Simulation summary

OH-terminated amorphous SiO2 (4.1 OH nm⁻²), (cyclopentadienyl)tris(dimethylamido)hafnium adsorbed on a full inhibitor layer of butanoic acid (bound by nPrCOOH + OH* → C4H7O2* + H2O; 3.4 per nm²), less one molecule per cell,, lateral cell area: 1.45 nm² / optB88-vdW//r²SCAN+rVV10 (remark: not checked against measurements; one patch of a glass that a learned potential made; the slab has a lower form) / E_ads of the molecule (negative = bound) -1.55 eV
electron-impact dissociative attachment of IrOF3 gas forming IrOF2 and F⁻ / ωB97M-V//ωB97X-D3(BJ) (remark: not checked against measurements) / thermochemical onset at 0 K -0.50 eV
InGaZnO4 (amorphous, low density, 4.75 g/cm³), In atom (bonded to 5 O; 2.87 Å from the defect) at interstitial H (charge +1; as a hydroxyl; nearest metals Zn at 2.4 Å, Zn at 2.4 Å, Ga at 2.7 Å, In at 2.9 Å and Zn at 3.4 Å) / r2SCAN (remark: such values missed their lab check, which had only other elements; a learned potential made the glass; the sign means little, as η is near 1) / nuclear quadrupole interaction constant C_Q(¹¹⁵In) 169 MHz / EFG asymmetry parameter η 0.99
gaseous tricarbonyl(2,3-dimethylbutadiene)ruthenium (Ru(dmbd)(CO)3), Ru atom (bonded to 7 C), isolated molecule / PBEsol ΔSCF on r²SCAN+rVV10 geometries (remark: its lab check passed, but lacked some of these elements; its calibration, in a metal, may not carry over; less sure for a transition metal in a compound) / EB(Ru 3d5/2) (E_vac = 0, calibrated to one experimental line) 287.22 eV
*SiClN(CH3)2 → *SiN(CH3)2 + *Cl on t-MoSi2(112) (tetragonal phase, Si-terminated) / harmonic transition-state theory on rev-vdW-DF2 (remark: this method missed its lab check on barriers) / decadic logarithm of the forward rate coefficient in s⁻¹ at 200 °C 8.3 / decadic logarithm of the forward rate coefficient in s⁻¹ at 300 °C 9.1 / decadic logarithm of the forward rate coefficient in s⁻¹ at 400 °C 9.6 / log10 of the reverse rate constant in s⁻¹ at 300 °C, per site at unit coverages 7.6
perovskite cell of 4 SrTiO3 units with 1 of its titanium atoms replaced by zirconium, (001) film coherently strained to SrVO3, space group P4, pseudocubic axes with a ≤ b / LDA (remark: not checked against measurements; for one orientation of the dopants; the cell is polar, so this may be a frozen ferroelectric's response; omits the quantum motion that keeps real SrTiO3 non-polar; includes local shifts around the defects) / point-charge polarization with formal ionic charges 13.8 μC/cm²
diamond cubic Si in Fd-3m, F on Si's site, neutral, 1 unpaired electron, F relaxed off the site, like an interstitial beside a vacancy, 1e20 defects/cm³ / HSE06 (partly with r²SCAN force constants) + T-matrix and Boltzmann transport (remark: the same calculation in r2SCAN missed its lab check; leaves out scattering by the defect's spin or reorientation; rough, as its spin state depends on the k-points; rough, as an atom is too loosely held to be harmonic) / κ_lat at 300 K with boundary scattering (L = 20 nm) 11.4 W/(m K) / κ_lat at 300 K with boundary scattering (L = 100 nm) 18.4 W/(m K) / κ_lat at 300 K with boundary scattering (L = 1000 nm) 24.7 W/(m K)
W (110), bare, H2O adsorbed on a full inhibitor layer of methanesulfonic acid (bound by MeSO3H → CH3SO3* + ½ H2; 6.1 per nm²), lateral cell area: 1.48 nm² / r²SCAN+rVV10 (remark: includes a rearrangement of the surface) / shortest oxygen–tungsten distance, from the molecule to the surface 2.14 Å / shortest hydrogen–oxygen distance, from the molecule to the surface 1.86 Å / Bader net charge of the adsorbate 0.07 e